{"formula": "CH4 adsorbed on Mo(321) precovered with 7.2 CH3 per nm²", "case": "1.11 nm² cell", "xc": "rev-vdW-DF2", "remark": "this method missed its lab check on clean surfaces; the search may have missed a lower arrangement of the layer", "surface binding energy of the adsorbate, Eb (negative if bound) [eV]": -0.20, "adsorption energy relative to that on the clean surface (positive = destabilized) [eV]": 0.03}
{"formula": "WF6 adsorbed on Si-terminated tetragonal WSi2(112) precovered with 3.2 N(CH3)2 per nm²", "case": "1.24 nm² cell", "xc": "r2SCAN+rVV10//rev-vdW-DF2", "remark": "the same calculation in rev-vdW-DF2 missed its lab check on clean surfaces", "surface binding energy of the adsorbate, Eb (negative if bound) [eV]": -1.45, "adsorption energy relative to that on the clean surface (positive = destabilized) [eV]": -0.01}
{"formula": "aniline adsorbed on Ge(111), with one Cl on each top Ge atom", "case": "coverage 0.80 per nm², intact", "xc": "rev-vdW-DF2//r2SCAN+rVV10", "remark": "not checked against measurements", "adsorption energy, negative when adsorption is favourable [eV]": -0.39}
{"formula": "GeH₄ adsorbed on hydroxylated m-HfO₂(001), 7.6 bridging OH nm⁻²", "case": "coverage 0.95 per nm², intact", "xc": "ωB97M-V//r2SCAN+rVV10", "remark": "not checked against measurements", "adsorption energy, negative when adsorption is favourable [eV]": -0.37}
{"formula": "hexafluoroacetylacetone (enol) adsorbed on fluorinated anatase TiO2(101), with 5.2 terminal F and 5.2 bridging F per nm²", "case": "coverage 0.86 per nm², intact", "xc": "RPBE-D3//r2SCAN+rVV10", "remark": "not checked against measurements", "adsorption energy, negative when adsorption is favourable [eV]": -0.38}
{"formula": "SiH4 adsorbed on Co/Si-terminated CoSi(100) precovered with 3.2 Me-amd per nm²", "case": "1.56 nm² cell, Me-amd: N,N'-dimethylacetamidinate", "xc": "optB88-vdW//rev-vdW-DF2", "remark": "the same calculation in rev-vdW-DF2 missed its lab check on clean surfaces; it may split as it lands; the layer has a lower arrangement that the search missed", "surface binding energy of the adsorbate, Eb (negative if bound) [eV]": -0.82}
{"formula": "(CH₃)₂NNH₂ on MeCp-covered Ru(0001) (MeCp coverage 1.9 nm⁻²)", "case": "1.59 nm² cell", "xc": "optB88-vdW//rev-vdW-DF2", "remark": "the same calculation in rev-vdW-DF2 missed its lab check on clean surfaces", "surface binding energy of the adsorbate, Eb (negative if bound) [eV]": -1.32}
{"formula": "C₂H₆ adsorbed on OH/H₂O-terminated GaN(0001), 3 OH and 1 H₂O per 4 top Ga atoms", "case": "coverage 0.95 per nm², intact", "xc": "RPBE-D3//r2SCAN+rVV10", "remark": "not checked against measurements; the slab has an unscreened polarization field; the surface is metastable, as it has a lower form", "adsorption energy, negative when adsorption is favourable [eV]": -0.22}